Computed values

Sr-Zr co-doped wurtzite GaN with 25% Sr and 25% Zr on the cation sites, stress-free, one quasi-random Ga24Sr12Zr12N48 cell
functional: DFT-LDA
remark: not checked against measurements
ε_⊥(0) relative to c at fixed strain: 15.43
c-axis static dielectric constant, strain-clamped: 18.68

Al0.67Sc0.33N (wurtzite), Hf content 6.25% of cation sites, compensating cation vacancies 2.08% of cation sites, stress-free, one quasi-random Al28Sc16Hf3N48 cell
functional: DFT-LDA
ε_⊥(0) relative to c at fixed strain: 10.18
c-axis static dielectric constant, strain-clamped: 15.43

In-doped wurtzite AlN with In on 41.7% of cation sites, stress-free, one quasi-random Al28In20N48 cell
functional: hybrid DFT (HSE06)
ε_⊥(0) relative to c at fixed strain: 9.20
c-axis static dielectric constant, strain-clamped: 10.49

In-doped wurtzite Al0.67Sc0.33N with In on 2.08% of cation sites, stress-free, one quasi-random Al31Sc16InN48 cell
functional: DFT-LDA
ε_⊥(0) relative to c at fixed strain: 9.87
c-axis static dielectric constant, strain-clamped: 13.74